Computed values

[BEEF-vdW on rev-vdW-DF2 geometries] bare tetragonal SrTiO3(001), TiO2-ended, ordered monolayer of the sulfonic acid C6H6O3S (R-SO3H → RSO3* + H*, R = phenyl, H* on a surface anion), 3.3 × 10¹⁴ molecules/cm², 1 per cell (remark: not checked against measurements): average reaction energy per adsorbate (uncoated surface and gas as reference, negative = favourable) = -2.60 eV
[r2SCAN+rVV10 on rev-vdW-DF2 geometries] unmodified iridium (111), ordered monolayer of the carboxylic acid C7HF5O2 (R-COOH → RCOO* + ½ H2, R = pentafluorophenyl), 2.62 × 10¹⁴ molecules/cm², 1 per cell (remark: not checked against measurements; a thicker slab probably binds a little more strongly): average reaction energy per adsorbate (uncoated surface and gas as reference, negative = favourable) = -1.35 eV
[BEEF-vdW on rev-vdW-DF2 geometries] unmodified platinum (111), ordered monolayer of the alcohol C10H5F17O (R-OH → RO* + ½ H2, R = 1H,1H,2H,2H-perfluorodecyl), 2.5 × 10¹⁴ molecules/cm², 1 per cell (remark: not checked against measurements): average reaction energy per adsorbate (uncoated surface and gas as reference, negative = favourable) = -0.17 eV, work function Φ of the uncoated substrate = 5.92 eV
[BEEF-vdW on rev-vdW-DF2 geometries] uncoated RuAl(110) substrate, ordered monolayer of the sulfonic acid C12H26O3S (R-SO3H → RSO3* + ½ H2, R = dodecyl), 3.99 × 10¹⁴ molecules/cm², 1 per cell (remark: not checked against measurements; r2SCAN+rVV10's magnetism here may be an artefact): average reaction energy per adsorbate (uncoated surface and gas as reference, negative = favourable) = -2.04 eV, work function Φ of the uncoated substrate = 4.91 eV
[BEEF-vdW on rev-vdW-DF2 geometries] unmodified aluminum (111), ordered monolayer of the amine C4H11N (R-NH2 → RNH2*, R = butyl), 4.84 × 10¹⁴ molecules/cm², 1 per cell (remark: not checked against measurements; a thicker slab binds a little more weakly): average reaction energy per adsorbate (uncoated surface and gas as reference, negative = favourable) = -0.60 eV
[r2SCAN+rVV10 on rev-vdW-DF2 geometries] uncoated hexagonal La2O3 (0001), ordered monolayer of the phosphonic acid C18H39O3P (R-PO(OH)2 → RPO3H* + H*, R = octadecyl, H* on a surface anion), 2.99 × 10¹⁴ molecules/cm², 2 per cell (remark: not checked against measurements; protons moved, so the layer isn't quite the equation's product; includes a rearrangement of the surface): average reaction energy per adsorbate (uncoated surface and gas as reference, negative = favourable) = -5.37 eV
[optB88-vdW on rev-vdW-DF2 geometries] hydroxylated rutile SnO2(110), with 4.7 terminal OH and 4.7 bridging OH per nm², ordered monolayer of the silanetriol C4H12O3Si (O-H* + R-Si(OH)3 → O-Si(OH)2R* + H2O, R = butyl), 3.11 × 10¹⁴ molecules/cm², 2 per cell (remark: not checked against measurements; sensitive to the slab's thickness; the silanes aren't cross-linked; includes a rearrangement of the surface): average reaction energy per adsorbate (uncoated surface and gas as reference, negative = favourable) = -0.97 eV
[rev-vdW-DF2] clean α-Al2O3(1-102) surface, ordered monolayer of the sulfonic acid C10H5F17O3S (R-SO3H → RSO3* + H*, R = 1H,1H,2H,2H-perfluorodecyl, H* on a surface anion), 2.05 × 10¹⁴ molecules/cm², 1 per cell (remark: not checked against measurements): average reaction energy per adsorbate (uncoated surface and gas as reference, negative = favourable) = -4.02 eV, area-normalised energy of reaction between the uncoated substrate and the vapour (negative when exothermic) = -8.3 eV/nm²
[rev-vdW-DF2] (0001) face of 4H-SiC fully covered with OH, one on each surface Si atom, ordered monolayer of the aminosilane C15H35NOSi (O-H* + R-SiMe2(NMe2) → O-SiMe2R* + HNMe2, R = 11-hydroxyundecyl), 2.44 × 10¹⁴ molecules/cm², 1 per cell (remark: not checked against measurements; on the hexagonally stacked one of this polytype's two terraces): average reaction energy per adsorbate (uncoated surface and gas as reference, negative = favourable) = -0.92 eV, area-normalised energy of reaction between the uncoated substrate and the vapour (negative when exothermic) = -2.3 eV/nm²